Calculated properties

Calculations on the second transition state in the aqueous cleavage of the Zn-O bond of Zn(OH)(H2O)2-OGa(OH)2(H2O) (a cluster model of an oxide of In, Ga, Zn or Sn, such as IGZO or ITO) by H2O2 (keeping its O-O bond) (3 further explicit waters, etchant at 1 mol/L, a path on which the metal first binds the new group; at this point: Zn-O breaks) with ωB97M-V/SMD//B3LYP-D4 yield an intrinsic atomic orbital charge on the central Zn of 1.55 e and an intrinsic atomic orbital charge on the leaving O of -0.89 e.